Calculated properties

Compound  Space group  Case  Method  Remark  Result
Sn<sub>2</sub>CuAg<sub>5</sub>  No. 6  under uniaxial strain of +1% in the [100] direction, other dimensions fixed  PBE  -  computed band-gap energy 0.00 eV
IrOsSe<sub>4</sub>  No. 10  -  LDA  -  DOS within ~0.2 eV of E<sub>F</sub> 1.004 states/eV per atom
LiH<sub>2</sub>OCl  No. 63  biaxially strained by +1.5% in the (100) plane, cell otherwise fixed  r2SCAN  doubtful  hole conductivity effective mass (directional harmonic mean) 1.705 m0
ZrHf<sub>2</sub>S<sub>5</sub>Se  -  2D sheet  HSE06  -  computed minimum direct energy gap 1.894 eV